SCAN gives epsilon-Fe3C (biaxial ε∥ = -0.75%, (0001) plane) a near-Fermi-level density of states (DOS, window half-width ≈ 0.2 eV) of 0.522 states/eV per atom, a spin polarisation near the Fermi level of -26.09 % and a largest on-site spin moment of 2.317 Bohr magnetons.
GGA-PBEsol gives PdCoNiAuIn6 in Pm a near-Fermi-level density of states (DOS, window half-width ≈ 0.2 eV) of 0.355 states/eV per atom.
DFT-LDA predicts that Co2NiAl5 in I4mm (-1.2% uniaxial strain along [100]) has a near-Fermi-level density of states (DOS, window half-width ≈ 0.2 eV) of 0.534 states/eV per atom.
PBEsol+U+SOC gives orthorhombic Eu2PtCuAl4 in Amm2 a near-Fermi-level density of states (DOS, window half-width ≈ 0.2 eV) of 0.498 states/eV per atom, a largest on-site spin moment of 6.706 Bohr magnetons and a highest atom-resolved orbital moment mL in absolute value of 0.051 Bohr magnetons.
HSE06 hybrid DFT predicts that tetragonal MgAu5Sn in P4/mmm has a near-Fermi-level density of states (DOS, window half-width ≈ 0.2 eV) of 0.317 states/eV per atom.
vdW-DF-C09 gives Sc2Te in P-3m1 a near-Fermi-level density of states (DOS, window half-width ≈ 0.2 eV) of 1.107 states/eV per atom.
BEEF-vdW gives tetragonal Mn3Fe3Co2Pt2 in P4mm (remark: doubtful: it relaxed to a cell whose proportions differ from the given one's by over 8%) a near-Fermi-level density of states (DOS, window half-width ≈ 0.2 eV) of 0.799 states/eV per atom, a spin polarisation near the Fermi level of -9.88 % and a largest on-site spin moment of 3.568 Bohr magnetons.
r²SCAN+rVV10 predicts that hexagonal ScSe in P63/mmc (constrained to the ScTe lattice) has a near-Fermi-level density of states (DOS, window half-width ≈ 0.2 eV) of 0.824 states/eV per atom, a G_Hill of 26.21 GPa, an E_VRH of 60.50 GPa, an elastic stiffness coefficient c11 of 56.95 GPa, an elastic stiffness coefficient c12 of -1.60 GPa and an elastic stiffness coefficient c13 of 23.83 GPa.
r2SCAN meta-GGA gives orthorhombic Ba2CuO3 in Immm a near-Fermi-level density of states (DOS, window half-width ≈ 0.2 eV) of 0.116 states/eV per atom.
HSE06 hybrid DFT predicts that rhombohedral Pb2TiBiSe6 in R-3 (biaxial ε∥ = -1%, (0001) plane) has a near-Fermi-level density of states (DOS, window half-width ≈ 0.2 eV) of 0.379 states/eV per atom.
AM05 predicts that orthorhombic SrLa3Te4 in Cmmm has a near-Fermi-level density of states (DOS, window half-width ≈ 0.2 eV) of 0.585 states/eV per atom.
MS-B86bl gives tetragonal Co3Ni4 in I4/mmm (6 GPa) a near-Fermi-level density of states (DOS, window half-width ≈ 0.2 eV) of 0.841 states/eV per atom, a spin polarisation near the Fermi level of -67.38 % and a largest on-site spin moment of 1.810 Bohr magnetons.
DFT-LDA predicts that TiIrCoCu in Pmmm has a near-Fermi-level density of states (DOS, window half-width ≈ 0.2 eV) of 0.779 states/eV per atom, an avg. Fermi velocity vF of 2.435 10⁵ m/s, a spin polarisation near the Fermi level of -60.62 %, a largest on-site spin moment of 0.608 Bohr magnetons, a magnetocrystalline anisotropy energy (MAE, easy axis positive) of 0.031 meV/atom and a MCA energy density (+ easy axis, − easy plane) of 0.401 MJ/m³.
GGA-PBEsol gives trigonal Hf3C2 in P-3m1 a near-Fermi-level density of states (DOS, window half-width ≈ 0.2 eV) of 0.474 states/eV per atom, a G_Hill of 72.72 GPa, an E_VRH of 190.9 GPa, an elastic stiffness coefficient c11 of 363.5 GPa, an elastic stiffness coefficient c12 of 108.6 GPa and an elastic stiffness coefficient c13 of 78.12 GPa.
r2SCAN meta-GGA predicts that tetragonal Pt5ZnP in P4/mmm (10 GPa) has a near-Fermi-level density of states (DOS, window half-width ≈ 0.2 eV) of 0.402 states/eV per atom.
Experimentally, unstrained CoFe (ordered CsCl type, Pm-3m) has an ordered moment of 3.05 μB (for Fe, approximate). PBEsol+SOC predicts that alpha′-CoFe (+1.6% [001] uniaxial strain, lateral dimensions fixed) has a near-Fermi-level density of states (DOS, window half-width ≈ 0.2 eV) of 0.815 states/eV per atom, a largest on-site spin moment of 2.732 Bohr magnetons and a highest atom-resolved orbital moment mL in absolute value of 0.068 Bohr magnetons.
r2SCAN meta-GGA predicts that trigonal Pt2Co3Si4 in P3m1 has a near-Fermi-level density of states (DOS, window half-width ≈ 0.2 eV) of 0.548 states/eV per atom.
GGA-PBEsol predicts that cubic Ba2FeBiO6 in Fm-3m (remark: not the ground state) has a near-Fermi-level density of states (DOS, window half-width ≈ 0.2 eV) of 0.202 states/eV per atom, a spin polarisation near the Fermi level of -78.38 % and a largest on-site spin moment of 2.513 Bohr magnetons.
GGA-PBEsol gives orthorhombic TiAlMo5 in Fmm2 (6 GPa) a near-Fermi-level density of states (DOS, window half-width ≈ 0.2 eV) of 0.712 states/eV per atom.
rMS-RPBEl gives rhombohedral Ti2Zn3Rh3 in R-3m a near-Fermi-level density of states (DOS, window half-width ≈ 0.2 eV) of 1.018 states/eV per atom.
r²SCAN-L gives RuCu2O5 in I4mm a near-Fermi-level density of states (DOS, window half-width ≈ 0.2 eV) of 0.233 states/eV per atom.
DFT-LDA predicts that Ta4Ga3Al in Pmm2 (+1.5% uniaxial strain along [001]) has a near-Fermi-level density of states (DOS, window half-width ≈ 0.2 eV) of 0.245 states/eV per atom.
r²SCAN+D3(BJ) predicts that trigonal Pt2PdSe6 in P-31m has a near-Fermi-level density of states (DOS, window half-width ≈ 0.2 eV) of 0.236 states/eV per atom.
OFR2 gives tetragonal Ti3Au in P4/mmm (constrained to the Zr3Au lattice) a near-Fermi-level density of states (DOS, window half-width ≈ 0.2 eV) of 1.347 states/eV per atom and an avg. Fermi velocity vF of 1.678 10⁵ m/s.
vdW-DF-C09 predicts that rhombohedral Hf4C3O in R-3m has a near-Fermi-level density of states (DOS, window half-width ≈ 0.2 eV) of 0.281 states/eV per atom.
DFT-LDA gives monoclinic ordered WGe0.5Si1.5 in Cm a near-Fermi-level density of states (DOS, window half-width ≈ 0.2 eV) of 0.116 states/eV per atom.
WC predicts that Sc4GeSe3 in Cmmm has a near-Fermi-level density of states (DOS, window half-width ≈ 0.2 eV) of 0.450 states/eV per atom.
TASK predicts that BaCuGa3 in I4mm has a near-Fermi-level density of states (DOS, window half-width ≈ 0.2 eV) of 0.351 states/eV per atom.
DFT-LDA predicts that hexagonal ordered Hf0.5Zr0.5 in P-6m2 has a near-Fermi-level density of states (DOS, window half-width ≈ 0.2 eV) of 0.999 states/eV per atom and an avg. Fermi velocity vF of 2.929 10⁵ m/s.
GGA-PBEsol gives monoclinic Mg2Pt2Si3 in C2/m a near-Fermi-level density of states (DOS, window half-width ≈ 0.2 eV) of 0.295 states/eV per atom.
GGA-PBEsol predicts that trigonal Co2Pb3 in P-3m1 has a near-Fermi-level density of states (DOS, window half-width ≈ 0.2 eV) of 0.858 states/eV per atom, a spin polarisation near the Fermi level of 7.76 % and a largest on-site spin moment of 0.159 Bohr magnetons.
TPSS gives rhombohedral MoTiCSi in R3m (6 GPa) a near-Fermi-level density of states (DOS, window half-width ≈ 0.2 eV) of 0.773 states/eV per atom and an avg. Fermi velocity vF of 3.471 10⁵ m/s.